Q: What does DFT (r2SCAN) give for a free-standing (10-10) slab, 0.7 nm thick, of ruthenium (Ru) in P6_3/mmc, No. 194 (6 atomic layers thick, both surfaces Ru-terminated and cut 0.78 Å above the subsurface layer, top surface covered by an ordered F overlayer of 8.7 atoms nm⁻²) (remark: magnetic here, unlike the bulk, perhaps spuriously)?
A: The relaxed d_1,2 (top layer = 1) is 0.770 Å, the relaxed d_2,3 (top layer = 1) is 1.526 Å and the relaxed d_3,4 (top layer = 1) is 0.760 Å.

Q: What does harmonic transition-state theory on r2SCAN+rVV10//rev-vdW-DF2 give for the transfer of HN(CH3)2 from adsorbed Mo(HN(CH3)2)(NH2) to the Mo/N-terminated β-Mo2N(001) surface to leave adsorbed Mo(NH2) (remark: the same calculation in rev-vdW-DF2 missed its lab check on barriers)?
A: The log10(k_1/s⁻¹), forward step, T = 200 °C is 6.5, the log10(k_1/s⁻¹), forward step, T = 300 °C is 7.6, the log10(k_1/s⁻¹), forward step, T = 400 °C is 8.4 and the log10 of the site-normalized backward rate constant in s⁻¹ at unit coverages, 300 °C is 7.9.

Task: estimate the RPBE + harmonic transition-state theory on rescaled rev-vdW-DF2 geometries and vibrations result for diffusion of O toward the bulk at the Al/Ir-terminated IrAl(110) surface (adsorbed oxygen at 9.8 atoms per nm² (5 per cell), only the most loosely bound atom leaving the adlayer, from its most favorable surface site to its most favorable site at most 2.15 Å below the surface) (remark: not checked against measurements; the saddle leads to a state with another adatom moved).
Answer: log₁₀(k/s⁻¹) at 200 °C -8.4, log₁₀(k/s⁻¹) at 300 °C -4.7 and log₁₀(k/s⁻¹) at 400 °C -2.1

Q: What does hybrid DFT (HSE06) give for alpha-Pt3Nb (crystal structure from r2SCAN, cell edges a, c, b in order of increasing length)?
A: The average Fermi velocity is 5.22 ×10⁵ m/s.